DFT results

Crystal & Symmetry & System & Method & Remark & Result \\
\hline
monoclinic ZrO$_2$(001) hydroxylated to 7.5 bridged OH groups/nm² & - & C atom (in C8H26HfN4; bonded to 3 H and N; one of 8 alike) of reacted Hf(NMe2)4 (turned into C8H26HfN4 (with H2 from the slab, on O)), 0.93 nm⁻² coverage & PBEsol ΔSCF on r²SCAN+rVV10 geometries & its lab check passed, but had no case like this; other products may be lower & C 1s core-level binding energy (CLBE, from the surface's pre-adsorption vacuum level, aligned to one measured peak) 290.78 eV \\
MgZn3Se4 & P-43m & Sb on Se's site, an ordered alloy, in the growth that favours it most, with chemical potentials relative to the elements of -0.15 eV for Sb and -1.7 eV for Se & r²SCAN with HSE06 band edges & an unsure finite-size correction; not checked against measurements & defect formation energy of the +4 charge state for E$_F$ at the valence band edge 0.27 eV \\